Simulation summary

1. ZnSnP2O7 in P-1: HSE06 hybrid DFT volume 14.8 Å^3/atom